Within ωB97M-V/SMD//B3LYP-D4, the aqueous cleavage of the Si-O bond of Si(CH3)(OH)2-OSiH3 (a cluster model of a low-k organosilicate) by water (helped by H2PO4⁻) (associative pathway, 3 additional explicit waters, etchant concentration 1 mol/L) (remark: this method missed its lab check) is found to have a relative Gibbs energy of the pre-reactive complex (25 °C, separated reactants as zero) of 15.9 kJ/mol, a free energy of the adduct intermediate relative to the isolated reactants at 25 °C of 81.7 kJ/mol and a Gibbs free energy of the product complex relative to the separated reactants at 25 °C of 25.2 kJ/mol.
the aqueous cleavage of the Si-O bond of Si(CH3)(OH)2-OSiH3 (a cluster model of a low-k organosilicate) by HF with acetic acid (3 additional explicit water molecules, 1 M preassociated etchant, associative pathway) was studied in r2SCAN-D4/SMD//B3LYP-D4 (remark: this method missed its lab check), where its relative Gibbs energy of the pre-reactive complex (25 °C, separated reactants as zero) equals 9.3 kJ/mol, its ΔG‡(TS1) vs. separated reactants (Si–F formation, 25 °C) equals 50.1 kJ/mol, its ΔG(INT1, adduct) at 25 °C relative to separated reactants equals 42.4 kJ/mol, its ΔG(IM2) relative to isolated reactants (adduct, T = 25 °C) equals 27.6 kJ/mol, its Gibbs energy ΔG at 25 °C of the third TS referenced to the separated reactants (Si–O bond rupture accompanied by 2 hydrogen transfers) equals 45.7 kJ/mol and its Gibbs free energy of the product complex relative to the separated reactants at 25 °C equals 3.4 kJ/mol.
Within ωB97M-V/SMD//B3LYP-D4, the aqueous cleavage of the Si-B bond of Si(OH)3-BH3⁻ (a cluster model of boron-doped silicon) by water (+3 explicit H2O, pure H2O, direct, no adduct) (remark: this method missed its lab check) is found to have a relative Gibbs energy of the pre-reactive complex (25 °C, separated reactants as zero) of 13.7 kJ/mol, a Gibbs energy of the first transition state relative to the separated reactants (2 H transfers, 25 °C) of 145.5 kJ/mol, a G(INT1) − G(separated reactants) at 25 °C with the bond intact of 73.4 kJ/mol, a Gibbs free energy of TS2 (2 H transfers) relative to the separated reactants at 25 °C of 73.6 kJ/mol, a Gibbs energy of the second intermediate relative to the separated reactants (with the bond whole, 25 °C) of 32.9 kJ/mol and a Gibbs energy of the third transition state relative to the separated reactants (Si-O forms, Si-B breaks and 3 H transfers, 25 °C) of 62.2 kJ/mol.
Within r2SCAN-D4/SMD//B3LYP-D4, the aqueous cleavage of the Ge-Si bond of GeH2(SiH3)-SiH3 (a cluster model of SiGe) by HF2⁻ with NH4⁺ (3 further explicit waters, etchant at 1 mol/L, its parts already together, direct path with no adduct) (remark: this method missed its lab check) is found to have a relative Gibbs energy of the pre-reactive complex (25 °C, separated reactants as zero) of 25.9 kJ/mol, a Gibbs free energy of the transition state (Ge–F formation, Ge–Si cleavage and H transfer) relative to the separated reactants at 25 °C of 163.1 kJ/mol and a Gibbs free energy of the product complex relative to the separated reactants at 25 °C of 33.7 kJ/mol.
Within ωB97M-V/C-PCM//B3LYP-D4, the cleavage of the Si–O bond by NH3 in water for the Si(OH)F2-OSiH3 cluster model of SiO2 (associative pathway, 3 additional explicit waters, etchant concentration 1 mol/L) (remark: this method missed its lab check) is found to have a relative Gibbs energy of the pre-reactive complex (25 °C, separated reactants as zero) of 1.0 kJ/mol, a ΔG‡(TS1) vs. separated reactants (Si–N formation, 25 °C) of 35.8 kJ/mol, a ΔG(INT1, adduct) at 25 °C relative to separated reactants of 9.1 kJ/mol, a relative free energy of TS2 at 25 °C (Si-O bond formation, separated reactants taken as zero) of 42.2 kJ/mol, a ΔG(IM2) relative to isolated reactants (adduct, T = 25 °C) of 26.8 kJ/mol and a free energy of the third transition state (3 hydrogen transfers) relative to the isolated reactants at 25 °C of 64.5 kJ/mol.
Within LC-ωPBE-D3(BJ)/SMD//B3LYP-D4, the H3O⁺-promoted hydrolysis of the Si–N bond of the Si3N4 model cluster Si(NH2)3-NHSi(OH)3 in water (associative pathway, 3 additional explicit waters, etchant concentration 1 mol/L) (remark: this method missed its lab check) is found to have a relative Gibbs energy of the pre-reactive complex (25 °C, separated reactants as zero) of -21.4 kJ/mol, a ΔG‡(TS1) vs. separated reactants (Si–O formation, 25 °C) of -2.6 kJ/mol, a ΔG(INT1, adduct) at 25 °C relative to separated reactants of -18.0 kJ/mol, a ΔG(IM2) relative to isolated reactants (adduct, T = 25 °C) of -6.6 kJ/mol, a free energy of the third transition state (2 hydrogen transfers) relative to the isolated reactants at 25 °C of -5.2 kJ/mol and a ΔG(separated reactants → adduct IM3) at 25 °C of -83.0 kJ/mol.
Within ωB97M-V/SMD//B3LYP-D4, Zr-O bond scission by aqueous OH⁻ in Zr(OH)3-OSi(OH)3 (a model cluster for Zr silicate) (hydrolysis in 1 M etchant with 3 extra explicit solvent waters) (remark: this method missed its lab check; includes the metal's uptake of water; the metal may hold too few waters; forms with a further bridge, which can be much lower, were left out) is found to have a relative Gibbs energy of the pre-reactive complex (25 °C, separated reactants as zero) of -77.5 kJ/mol, a Gibbs energy of activation Δ‡G from separated reactants (zirconium–oxygen bond cleavage, T = 25 °C) of -29.5 kJ/mol and a Gibbs free energy of the product complex relative to the separated reactants at 25 °C of -56.2 kJ/mol.
Within DLPNO-CCSD(T)/CBS//B3LYP-D4 plus ωB97M-V/SMD solvation, the aqueous cleavage of the Si-B bond of SiH2(OH)-BH3⁻ (a cluster model of boron-doped silicon) by water (+3 explicit H2O, pure H2O, direct, no adduct) (remark: this method missed its lab check) is found to have a relative Gibbs energy of the pre-reactive complex (25 °C, separated reactants as zero) of 17.0 kJ/mol, a relative Gibbs free energy of transition state 1 (H transfer, 25 °C, separated reactants = 0) of 148.1 kJ/mol, a relative Gibbs energy of the intermediate (bond unbroken, 25 °C, separated reactants = 0) of 40.7 kJ/mol, a Gibbs energy of the second transition state relative to the separated reactants (Si-O forms and Si-B breaks, 25 °C) of 56.4 kJ/mol and a Gibbs free energy of the product complex relative to the separated reactants at 25 °C of -78.4 kJ/mol.